Computed values

Task: estimate the r2SCAN meta-GGA result for neutral V_Ru (site 2 of 2) in Zr2Ru3PdSi3 (Amm2) (36-atom cell, from the pure elements).
Answer: defect formation energy 1.5 eV

Q: What does DFT-LDA give for a (110) slab of ScTiCo2 (P4/mmm) (6.3 Å film) (remark: doubtful)?
A: The net moment is 0.0 μB/atom.

Task: estimate the HSE06 hybrid DFT result for Ni substituting for Co (next to 6 Fe and 2 Mn) in MnFe5Co6 (C2/m) (1 in 12).
Answer: density of states within about 0.4 eV of the Fermi level 0.138 states/eV per atom, spin polarisation near the Fermi level 72.80 %, net spin moment of the cell 58.92 μB and largest spin moment on one atom 3.690 μB

Task: estimate the DFT (PBEsol) result for the (010) surface of BaHOCl (Pnma) (11.9 Å film).
Answer: calculated smallest direct gap 4.555 eV

Task: estimate the DFT (PBEsol) result for Pt6Ga8Ge (R-3).
Answer: lowest optical phonon at the zone centre (negative if imaginary) 69.47 cm⁻¹

Task: estimate the DFT (PBEsol) result for CdSbSe2I (C2/m).
Answer: volume 28 Å³/atom

Q: What does DFT-LDA give for Ir4Co2Ru3 (Immm)?
A: The density of states within about 0.4 eV of the Fermi level is 1.059 states/eV per atom.

Q: What does r2SCAN meta-GGA give for Si substituting for Pt in B20 PtAl (P213) (3.12% Si)?
A: The density of states within about 0.4 eV of the Fermi level is 0.148 states/eV per atom.